transition-state theory on r2SCAN+rVV10 (no better than guessing on published processes) gives the initial uptake of MoCl5 after the inhibitor ethanol (100 Pa; a full layer wherever it stays) on clean Mo(110) compared with amorphous Ta$_2$O$_5$ with an OH density of 4.7 nm⁻² (P$_{prec}$ = 10 Pa) (remark: this method missed its lab check on sticking probabilities; first steps on ideal surfaces, not a film's selectivity; one patch of a glass that a learned potential made; the limits are for a further step that takes 1 s or no time; the slab has a lower form; this approach missed its lab check on selectivity; uptake on Mo(110) is rough; uptake on Ta2O5 is rough) a lower bound on log10 of the ratio of uptake rates, Mo(110) to Ta$_2$O$_5$, at 250 °C of 2.2, a lower bound on log10 of the ratio of uptake rates, Mo(110) to Ta$_2$O$_5$, at 400 °C of 2.6, an upper bound for the uptake rate on Mo(110) relative to that on Ta$_2$O$_5$, as log10, at 250 °C of 15.0 and an upper bound for the uptake rate on Mo(110) relative to that on Ta$_2$O$_5$, as log10, at 400 °C of 15.5.